Calculated properties

Calculations on cubic indium monophosphide (space group F4̄3m) (+3.6% shear, axes [110] and [001]) with PBEsol yield a calculated Eg (direct) of 0.425 eV. As measured, InP (F-43m) has a band gap of 1.3 eV (p-type). Calculations on hexagonal carbon dioxide (CO₂) (space group P6₄22) with PBE (remark: doubtful: it includes the strain energy of another functional's geometry) yield a heat of formation of -0.56 eV atom⁻¹. With LDA, we obtain for Bi2AsS3 (space group P-3m1) (at 1 GPa) a mean atomic volume of 21.5 Å3/atom. With PET-OMat-S (machine-learned potential), we obtain for trigonal Sn₃La₂SrO₉ (space group P3̄m1) a mean atomic volume of 15.2 Å3/atom. Calculations on monoclinic Au₃AgS₂ (space group C2/m) with optB88-vdW (remark: doubtful: it includes the strain energy of another functional's geometry) yield a heat of formation of 0.05 eV atom⁻¹. With MACE-MPA-0+D3(BJ) (machine-learned potential), we obtain for cubic FeVSb a lowest optical-branch frequency at the BZ center (negative for an imaginary mode) of 198.8 cm^-1. Calculations on rhombohedral CdMgGe₂O₆ (space group R3) with LDA yield a conduction-band effective mass of 0.27 m₀. Calculations on hexagonal GaInSSe (space group P6̄m2) (biaxial ε∥ = +2%, (0001) plane) with PET-MAD-S 1.6+D3(BJ) (machine-learned potential) yield an energy relative to the unstrained structure of 6.398 meV per atom and a mean in-plane normal stress in the tension-positive convention of 1.983 GPa. With PBEsol, we obtain for rhombohedral Ge₃Si₃N₈ (space group R3) (under uniaxial strain of +1.5% in the [0001] direction) a conduction-band effective mass of 0.34 m₀. With PBEsol, we obtain for trigonal In₂Ti₄BO (space group P3̄m1) an electronic density of states at the Fermi level N(EF) of 0.566 states/eV per atom. Calculations on rock-salt magnesium selenide with GLLB-SC yield a calculated energy band gap of 3.94 eV. In experiments on MgSe (zinc blende, F-43m), the band gap is 4.05 eV (300 K). Calculations on PdNi2 (space group P63/mmc) (at 2.5 GPa) with PBEsol yield a density of states N(E) averaged over approximately EF ± 0.2 eV of 1.981 states/eV per atom, a spin polarization near the Fermi level of -70.66 % and a maximum atom-resolved spin moment of 0.655 μB.